{"compound": "tetragonal KLaTi₂O₆ (100)", "space_group": "I4̄2m", "system": "film 8.2 angstroms in thickness", "method": "HSE03", "electron affinity χ [eV]": 3.34}
{"compound": "trigonal InGaSb₂", "space_group": "P3m1", "system": "neutral gallium on the indium site (GaIn) (site 2 of 3), 36-atom supercell, referenced to the pure elements", "method": "LDA", "defect formation enthalpy ΔHf [eV]": -0.12}
{"compound": "rhombohedral In₂SeS", "space_group": "R3m", "system": "freestanding sheet, 1L", "method": "HSE06@PBE", "remark": "doubtful", "electron affinity χ [eV]": 4.33}
{"compound": "TiZr", "system": "film, in (100) orientation,, t_film ≈ 8 Å, surface ∥ parent {11-20}_hex, Ga replacing the outermost Ti", "method": "GGA-PBEsol", "DOS near EF (about ±0.2 eV) [states/eV per atom]": 1.476, "electron spin polarization in an energy window around EF [%]": -2.21, "largest local magnetic moment (spin contribution) [μ_B]": 0.186}
{"compound": "trigonal LiInTe₂ (lithium indium telluride)", "space_group": "P3m1", "system": "(112̄0) surface, film 6.9 angstroms in thickness", "method": "PBE+D3(BJ)", "electron affinity χ [eV]": 4.12}
{"compound": "hexagonal MoSiC₂ (112̄0)", "space_group": "P6₃mc", "system": "film 4.6 angstroms in thickness", "method": "LDA", "E_vac − EF [eV]": 4.93}
{"compound": "zinc-blende mercury telluride (110)", "system": "film 11.5 angstroms in thickness", "method": "HSEsol", "ionisation energy [eV]": 5.30, "experiment": "HgTe (F-43m): ionisation energy = 5.5 eV (photoelectric threshold)"}
{"compound": "tetragonal SnGe₄", "space_group": "I4̄m2", "method": "GGA-PBE", "lattice parameter a [angstrom]": 4.208, "unit-cell parameter c [angstrom]": 29.77}